Compound & Symmetry & Method & a-axis lattice constant [angstrom] & b-axis lattice constant [angstrom] & Unit-cell parameter c [angstrom] \\
\hline
BaZnP$_{2}$O$_{7}$ & P$\bar{1}$ & HSE06 & 5.328 & 7.506 & 7.604 \\